| compound | system | method | remark | result |
|---|---|---|---|---|
| SiO2(101) surface (α-cristobalite) bearing 4.9 OH/nm² as single silanols | reaction O-Fe(iPr-amd)* + H2S → O-Fe(SH)* + HiPr-amd (co-reactant's ligand exchange; following O-H* + Fe(iPr-amd)2 → O-Fe(iPr-amd)* + HiPr-amd; the grafted Fe is bonded to one O and one OH of the surface; iPr-amd = N,N'-diisopropylacetamidinato), 1.63 nm² cell | rev-vdW-DF2//r2SCAN+rVV10 | not checked against measurements | E_ads of the unreacted molecule (negative = bound) -0.60 eV; overall reaction energy, from separated reactants to separated products 0.23 eV; reaction energy from separated reactants to separated products, best site found 0.12 eV; ΔE_rxn from the separated reactants to the adsorbed products, prior to desorption -1.51 eV; energy required to desorb the gaseous product 1.74 eV |
| H-Ge(111) surface with each top Ge atom singly terminated | etch step F2(g) → F (on a further Ge) + F (on the site's neighbour Ge and the site's own Ge), with the surface's Ge-Ge (the named bond) parted (the first reaction of F2 near the Ge-Ge back bond of (*Ge)2GeF2; once the site has reacted with 1 HF), 1.25 nm² cell | HSE06-D3(BJ)//r2SCAN+rVV10 | not checked against measurements; its electronic state is in doubt | adsorption energy ΔE_ads of the unreacted species (more negative = more strongly bound) -0.05 eV |
| Si(100)-(2×1), with one F on each dimer atom | etch step F2(g) → F (on a further Si) + F (on the site's neighbour Si and the site's own Si), with the surface's Si-Si (the named bond) parted (the first reaction of F2 near the Si-Si back bond of (*Si)2(*SiF)SiF; biaxially strained by -2%), 1.14 nm² cell | HSE06-D3(BJ)//r2SCAN+rVV10 | not checked against measurements; its electronic state is in doubt | adsorption energy ΔE_ads of the unreacted species (more negative = more strongly bound) 0.00 eV |
| bare β-Si3N4(0001) | etch step Br2(g) → Br (on 1 N and 1 Si) + Br (on 1 Si) (Br2 breaking its Br-Br bond), 1.50 nm² cell | r2SCAN+rVV10 | not checked against measurements; the surface is metastable, as it has a lower form | adsorption energy ΔE_ads of the unreacted species (more negative = more strongly bound) -1.47 eV; reaction energy ΔEr (product relative to isolated reactants) -1.84 eV; energy of the same dissociation relative to the separated reactants, product in its lowest-energy structure found even if bonded otherwise than in the equation -2.32 eV |